r²SCAN gives the CoRu(20$\bar{2}$3) surface (P6$_{3}$/mmc, No. 194) an E$_{vac}$ − E$_{F}$ of 4.63 eV. r²SCAN gives FeNi3Sn4 (P-3m1) a maximum magnetic moment on an individual atom of 2.72 μB, a magnetisation μ$_{0M}$ of 0.00 T, an absolute DOS spin polarization at E$_{F}$ of 0.00 % and an energy by which FM order is favored over the best competing order of -44.3 meV per magnetic atom. r²SCAN+U predicts that LiNiAl$_{2}$O$_{4}$ (C2/m, No. 12) has a heat of formation of -2.62 eV atom⁻¹. r²SCAN predicts that SmCrS$_{3}$ (Pnma, No. 62) (remark: 4f moments left out) has a net spin moment of 0.00 μB per atom.